Simulation summary

crystal, space group, system, theory, remark, energy of formation [eV]
rubidium tetracyanoborate, I4₁/a, "neutral point defect C_B, pure-element reservoirs, 40-atom supercell", DFT (r2SCAN), -, 5.27
Cd₆HgTe₇, R3m, "neutral point defect Te_Cd (site 5 of 6), pure-element reservoirs, 42-atom supercell", hybrid DFT (HSE06), -, 2.58
Sc₂NO, R-3m, "neutral point defect V_O, pure-element reservoirs, 28-atom supercell", DFT (r2SCAN), -, 6.64
ZrPd2, I4/mmm, "neutral C interstitial, 27-atom cell, Zr-rich", PET-MAD-S 1.6 (machine-learned potential), -, 1.25
CdZn₄SeTe₄, Cm, "neutral point defect V_Zn (site 1 of 4), pure-element reservoirs, 30-atom supercell", DFT (PBEsol), -, 2.23
ScZnGaAl, Pmmm, "neutral point defect Sc_Al, pure-element reservoirs, 32-atom supercell", DFT (r2SCAN), -, 0.53
AuCu2In, I-4m2, "neutral In vacancy, 36-atom cell, from the pure elements", hybrid DFT (HSE06), doubtful: it includes the strain energy of another functional's geometry, 1.22
MnFeAl2, I-4m2, "neutral Fe-on-Mn antisite, 36-atom cell, from the pure elements", DFT (PBEsol), -, -0.23
GeSi11C2, Cm, "neutral Si-on-C antisite (site 2 of 2), 28-atom cell, from the pure elements", hybrid DFT (HSE06), doubtful: it includes the strain energy of another functional's geometry, -1.16
AgAl₅, P4/mmm, "neutral point defect V_Al (site 3 of 3), supercell size: 24 atoms, chemical potential limit: Al-rich", PET-OMAD-S (machine-learned potential), -, 0.69
ordered Ta₀.₅Nb₀.₅C, R3m, "neutral point defect V_Nb, pure-element reservoirs, 28-atom supercell", PET-OMAD-S (machine-learned potential), -, 5.68
FeGaAl, I4mm, "neutral point defect Al_Fe, pure-element reservoirs, 27-atom supercell", SevenNet-0 (machine-learned potential), -, 1.47
Cd₂Hg₃STe₄, Cm, "neutral point defect Cd_Hg (site 2 of 3), pure-element reservoirs, 30-atom supercell", DFT-LDA, doubtful: it includes the strain energy of another functional's geometry, -0.36
Nb₄Mo₅, P-3m1, "neutral point defect V_Mo (next to 8 Nb), supercell size: 36 atoms, chemical potential limit: Nb-rich", PET-OMAD-S (machine-learned potential), -, 2.56
ordered Hf₀.₇₅Zr₀.₂₅C, Pm-3m, "neutral point defect V_C (next to 6 Hf), pure-element reservoirs, 64-atom supercell", DFT (r2SCAN), doubtful, 1.73
U₃As₄, I-43d, "neutral point defect V_U, supercell size: 28 atoms, chemical potential limit: As-rich", DFT (r2SCAN), doubtful: it includes the strain energy of another functional's geometry, 1.44